Calculated properties

With DFT-r2SCAN, we obtain for CaPd<sub>4</sub> (Imma) an orbital-resolved DOS at E<sub>F</sub> for Ca 3d (eV⁻¹ per Ca atom) of 0.13 and an orbital-resolved DOS at E<sub>F</sub> for Pd 4d (eV⁻¹ per Pd atom) of 0.79.
Calculations on Cs<sub>3</sub>BaPb<sub>2</sub>Br<sub>9</sub> (P-3m1) with r2SCAN+rVV10 shifted to the HSE06 gap yield a n<sub>∞</sub> of 1.86, an electronic dielectric constant of 3.46, an index of refraction at 589 nm of 1.93, an optical birefringence (λ → ∞) of 0.009, a refractive-index anisotropy at 589 nm of 0.010 and an Abbe no. of 16.
Calculations on ScZr<sub>2</sub> (Cmcm) with DFT-r2SCAN yield a minimum Sc–Zr interatomic distance of 3.17 angstrom.
Calculations on LaAu<sub>2</sub>GaSi (P4/nmm) with DFT-r2SCAN yield a wavelength of the dip in R(λ) of 720 nm and a reflectance at the dip minimum of 45 %.
Calculations on Ta<sub>12</sub>P<sub>7</sub> (P-6) with DFT-r2SCAN yield an ε″ (interband, 0.5 eV) of 80, an ε″ (interband, 0.75 eV) of 58, an ε″ (interband, 1 eV) of 49, an ε″ (interband, 1.25 eV) of 53, an ε″ (interband, 1.5 eV) of 41 and an ε″ (interband, 2 eV) of 29.
With r2SCAN+rVV10, we obtain for Ra<sub>4</sub>CaS<sub>5</sub> (R-3m) an effective mass of holes in the a–b plane of 2.6 m_e and an effective mass of holes in the c direction of 2.8 m_e.
With r2SCAN+U+rVV10, we obtain for Tl<sub>3</sub>Mn<sub>2</sub>PdCl<sub>9</sub> (P-3m1) an energy above the ground-state hull of 27 meV/atom, a crystallographic density D<sub>x</sub> of 5.19 g cm⁻³ and a spin-orbit-corrected formation energy per atom of -1.212 eV/atom.
Calculations on Y<sub>6</sub>As<sub>5</sub>P (C2/m) with DFT-r2SCAN yield an abs. cross section per particle volume (small sphere in water, 400–700 nm) of 12 μm²/μm³ and an abs. cross section per particle volume (small sphere in water, 700–1350 nm) of 3.8 μm²/μm³.
With DFT-r2SCAN, we obtain for Ca<sub>2</sub>YNi<sub>9</sub> (R-3m) a net spin moment of 0.21 μB per atom.
Calculations on Ir<sub>2</sub>CrSi (I4/mmm) with DFT-r2SCAN yield a largest on-site spin moment (sphere-integrated) of 2.55 Bohr magnetons.
Calculations on Co5Si2B (I4/mcm) with DFT-r2SCAN yield a formation energy of -0.29 eV/atom.
With DFT-r2SCAN, we obtain for CaZn<sub>2</sub>In (Pmma) an abs. cross section per particle volume (small sphere in water, 400–700 nm) of 14 μm²/μm³ and an abs. cross section per particle volume (small sphere in water, 700–1350 nm) of 4.1 μm²/μm³.
With DFT-r2SCAN, we obtain for Sr<sub>2</sub>ZnSnS<sub>5</sub> (Cmc2<sub>1</sub>) an average Sr Bader charge of 1.55 e, an average Zn Bader charge of 0.92 e, an average Sn Bader charge of 1.67 e and an average S Bader charge of -1.14 e.
With DFT-HSE06, we obtain for LiPa<sub>2</sub>PuS<sub>4</sub> (P2/m) a calculated band gap E<sub>g</sub> of 0.00 eV.
Calculations on Cu<sub>10</sub>Zn<sub>2</sub>Sb<sub>4</sub>S<sub>13</sub> (I-42m) with DFT-r2SCAN yield an ab-plane effective electron mass of 0.68 m_e and a m<sub>e</sub>*[001] of 1.1 m_e.
Calculations on Fr<sub>3</sub>AlF<sub>6</sub> (Fm-3m) with DFT-r2SCAN yield an Al 3p PDOS per atom integrated over occupied states of 0.5, a centroid of the occupied Al 3p PDOS (E<sub>VBM</sub> = 0) of -2.49 eV, a F 2p PDOS per atom integrated over occupied states of 5.8 and a centroid of the occupied F 2p PDOS (E<sub>VBM</sub> = 0) of -1.07 eV.
Calculations on Tl2AcBiS4 (P2/m) with DFT-HSE06 yield a calculated band gap E<sub>g</sub> of 1.28 eV.
With r2SCAN+rVV10, we obtain for Na<sub>2</sub>SiO<sub>2</sub>(OH)<sub>2</sub>·5H<sub>2</sub>O (P2<sub>1</sub>) an energy above the ground-state hull of 0.0 meV/atom, an atomisation energy per atom of 3.99 eV/atom and a crystallographic density D<sub>x</sub> of 1.92 g cm⁻³. Measurements on Na2SiO3(H2O)6 (phase not stated) find a density of 1.807 g/cm³.
With DFT-r2SCAN, we obtain for ZrNiSi2 (Immm) a formation energy of -0.74 eV/atom.
With DFT-r2SCAN, we obtain for WNi<sub>3</sub>Pd<sub>2</sub> (Cmmm) an electric field gradient V<sub>zz</sub> at W of -4.40 ×10²¹ V/m², an asymmetry parameter of the electric field gradient at W of 0.20, an electric field gradient V<sub>zz</sub> at Pd of -3.30 ×10²¹ V/m², an asymmetry parameter of the electric field gradient at Pd of 0.67, an absolute value of eQV_zz/h at the palladium nucleus of 52.6 MHz and a highest zero-field quadrupole resonance frequency of the Pd nuclei of 14.7 MHz.
With DFT-r2SCAN, we obtain for CoCuAs (P4/nmm) an ε″ (interband, 3 eV) of 13 and an ε″ (interband, 5 eV) of 8.3.
Calculations on Y<sub>3</sub>Ir<sub>2</sub>Si<sub>3</sub> (Cmcm) with DFT-r2SCAN yield an orbital-resolved DOS at E<sub>F</sub> for Y 4d (eV⁻¹ per Y atom) of 0.52, an orbital-resolved DOS at E<sub>F</sub> for Ir 5d (eV⁻¹ per Ir atom) of 0.54 and an orbital-resolved DOS at E<sub>F</sub> for Si 3p (eV⁻¹ per Si atom) of 0.24.
With DFT-r2SCAN, we obtain for Li4SeS (P4/mmm) a Pugh's ratio B/G of 1.22, a longitudinal sound velocity of 5.90 km/s, a transverse acoustic velocity of 3.69 km/s, an average acoustic velocity of 4.07 km/s, a T<sub>Debye</sub> of 475 K and an amorphous limit of the lattice thermal conductivity of 1.1 W/m·K.
Calculations on Mo<sub>2</sub>FeB<sub>2</sub> (P4/mbm) with DFT-r2SCAN (remark: metallic, and in good metals electrons carry most of the heat) yield a Pugh's ratio B/G of 1.54, a longitudinal sound velocity of 7.95 km/s, a transverse acoustic velocity of 4.69 km/s, an average acoustic velocity of 5.19 km/s, a T<sub>Debye</sub> of 706 K and an amorphous limit of the lattice thermal conductivity of 2.0 W/m·K.